DFT results

PET-OMat-S (machine-learned potential) gives HfWNb₂Si₄ (Pm) a heat of formation of -0.48 eV per atom. LDA gives ordered Cd₀.₅Zn₀.₅O (P-4m2) (sheared by +4.5% between the [110] and [001] axes) a lowest zone-center optical phonon frequency (negative if imaginary) of 96.88 cm^-1. HSE03 predicts that NaBiHf2O6 (Fm-3m) has a calculated E_gap of 1.95 eV. PBEsol predicts that GaAlPAs (Pmm2) (-2.4% axial strain in the [010] direction) has a distance from phosphorus to the furthest atom in its first coordination sphere of 2.377 Å and an average lateral strain of 0.587 %. PBE gives Li₆MnCl₈ (Fm-3m) a VRH Poisson's ratio of 0.257, a vL (polycrystal) of 4.714 km/s, a polycrystalline shear wave velocity of 2.698 km/s and a ΘD (elastic) of 336.8 K. mBJ predicts that ScB₃N₄ (Imm2) (pressurized to 3 GPa) has a CBM effective mass of 0.52 mₑ. PET-OMAD-S (machine-learned potential) gives InYAl₂N₄ (Pmm2) (remark: without LO-TO splitting) a top zone-centre optical mode of 716 cm^-1. PBEsol predicts that TaCu (R-3m) (+1.5% biaxial strain in the (0001) plane) (remark: doubtful) has an E_strain of 7.002 meV/atom. r2SCAN predicts that Hf3Si3N8 (C2) has a CBM effective mass of 0.69 mₑ. PBE gives CoAg₂Cu₅ (P3m1) (-2.25% axial strain in the [1-100] direction) an average lateral strain of 0.816 %. PET-MAD-S 1.6 (machine-learned potential) gives BiGaN2 (P3m1) a mean atomic volume of 16.0 Å³/atom. r2SCAN predicts that TiF₂ (Fm-3m) has a maximum site-projected spin moment of 1.720 μ_B. PBE predicts that InGaZnO₄ (R3m) has a calculated lowest direct band-gap energy E_dir of 1.358 eV. In experiments on InGaZnO4 (R-3m), the band gap is 3.5 eV (single crystal). MACE-MPA-0 (machine-learned potential) gives SnGe₂SiO₈ (Immm) a mean atomic volume of 10.0 Å³/atom. MACE-MPA-0 (machine-learned potential) predicts that In₂GaAlO₆ (Cm) has a Hill-averaged shear modulus GH of 40.74 GPa and a Young's modulus (Voigt–Reuss–Hill average) of 107.7 GPa. PET-OMAD-S+D3(BJ) (machine-learned potential) gives Ca₂TiGeN₄ (I-4) (-1% axial strain in the [100] direction) an E_strain of -7.125 meV/atom and a uniaxial tensile stress (negative in compression) of 0.242 GPa.